Calculated properties

We ran RPBE on a supported Rh_5 cluster on θ-TaN(0001) terminated by a complete NH layer at the next N positions (lowest form found, unreacted with the surface) (remark: the same calculation in r2SCAN+rVV10 missed its lab check; the intact adatom is only metastable; rests on an intact structure that is metastable against reacting with the surface; an idealized termination) and found that its cluster binding energy per atom vs. separated adatoms on the surface (positive = bound) is 1.82 eV.
We ran transition-state theory on HSE06//r2SCAN+rVV10 with r2SCAN+rVV10's prefactor on a single In adatom on bare AlN(10-10) (remark: the same calculation in r2SCAN+rVV10 missed its lab check on barriers; only a scale, as the barrier is under 3 kT) and found that its jump rate per path along the easiest diffusion direction at 400 °C is 1.1e+11 s⁻¹.